Calculations on a selenium dopant on an arsenic site in tetragonal ordered In₀.₆Ga₀.₄P₀.₈As₀.₂ (space group #119) (1 out of 5) with LDA yield a calculated widest gap near the Fermi level of 0.391 eV and a calculated gap between filled and empty levels of 0.000 eV.
Calculations on trigonal ordered TaW₀.₅Mo₀.₅C₂ (space group #156) with SG4 yield a calculated band gap of 0.00 eV.
Calculations on the orthorhombic HfMoGe (001) surface (space group #62) (thickness t = 4.1 Å) with BEEF-vdW yield a density of states within about 0.2 eV of the Fermi level of 0.938 states/eV per atom.
Calculations on the monoclinic CuZnGaSe₃ (010) surface (space group #8) (thickness t = 7.9 Å) with HISS yield an electron affinity of 3.45 eV.